Computed values

La5Ru2In [I4/mcm]
functional: r²SCAN
Im ε_inter at ħω = 0.5 eV: 67
Im ε_inter at ħω = 0.75 eV: 54
Im ε_inter at ħω = 1 eV: 43
Im ε_inter at ħω = 1.25 eV: 39
Im ε_inter at ħω = 1.5 eV: 32
Im ε_inter at ħω = 2 eV: 25

Ag6Au5Ga [C2/m]
functional: r²SCAN
Im ε_inter at ħω = 3 eV: 5.6
Im ε_inter at ħω = 5 eV: 4.2

TiPd3In2 [Cmmm]
functional: r²SCAN
Im ε_inter at ħω = 3 eV: 14
Im ε_inter at ħω = 5 eV: 9.2

CaHfRh4Si4 [P4/mmm]
functional: r²SCAN
Im ε_inter at ħω = 0.5 eV: 68
Im ε_inter at ħω = 0.75 eV: 62
Im ε_inter at ħω = 1 eV: 32
Im ε_inter at ħω = 1.25 eV: 28
Im ε_inter at ħω = 1.5 eV: 22
Im ε_inter at ħω = 2 eV: 17

BaCa2MgAg4 [R-3m]
functional: r²SCAN
Im ε_inter at ħω = 0.5 eV: 40
Im ε_inter at ħω = 0.75 eV: 48
Im ε_inter at ħω = 1 eV: 51
Im ε_inter at ħω = 1.25 eV: 29
Im ε_inter at ħω = 1.5 eV: 18
Im ε_inter at ħω = 2 eV: 14

Ru2Rh5Pt2 [P-1]
functional: r²SCAN
Im ε_inter at ħω = 3 eV: 17
Im ε_inter at ħω = 5 eV: 4.0

SrNi4P3 [P4/mmm]
functional: r²SCAN
Im ε_inter at ħω = 3 eV: 6.0
Im ε_inter at ħω = 5 eV: 8.1

InSn4 [Cmmm]
functional: r²SCAN
Im ε_inter at ħω = 3 eV: 5.6
Im ε_inter at ħω = 5 eV: 3.3

YZrMo4 [F-43m]
functional: r²SCAN
Im ε_inter at ħω = 0.5 eV: 80
Im ε_inter at ħω = 0.75 eV: 43
Im ε_inter at ħω = 1 eV: 44
Im ε_inter at ħω = 1.25 eV: 43
Im ε_inter at ħω = 1.5 eV: 49
Im ε_inter at ħω = 2 eV: 37

Mg5In3 [Cmmm]
functional: r²SCAN
Im ε_inter at ħω = 0.5 eV: 99
Im ε_inter at ħω = 0.75 eV: 64
Im ε_inter at ħω = 1 eV: 36
Im ε_inter at ħω = 1.25 eV: 42
Im ε_inter at ħω = 1.5 eV: 45
Im ε_inter at ħω = 2 eV: 22

Sr4Pt3Ge [Pmm2]
functional: r²SCAN
Im ε_inter at ħω = 3 eV: 8.0
Im ε_inter at ħω = 5 eV: 5.4

Y2Ag2GeSi [P-6m2]
functional: r²SCAN
Im ε_inter at ħω = 3 eV: 8.7
Im ε_inter at ħω = 5 eV: 9.5

Nb14MoPd [P4/mmm]
functional: r²SCAN
Im ε_inter at ħω = 3 eV: 17
Im ε_inter at ħω = 5 eV: 17

Ca2LaCu4Si4 [Immm]
functional: r²SCAN
Im ε_inter at ħω = 3 eV: 9.6
Im ε_inter at ħω = 5 eV: 7.5

Ca2Pt2AlSn3 [Cm]
functional: r²SCAN
Im ε_inter at ħω = 3 eV: 13
Im ε_inter at ħω = 5 eV: 6.8

TaCrGaC [P63mc]
functional: r²SCAN
Im ε_inter at ħω = 3 eV: 15
Im ε_inter at ħω = 5 eV: 15